Computed values

MnReIr₁₀ (C2/m) by rev-vdW-DF2 (remark: doubtful: it includes the strain energy of another functional's geometry) → energy of mixing from MnIr5 and ReIr5 in the Cmmm structure -4.663 meV/atom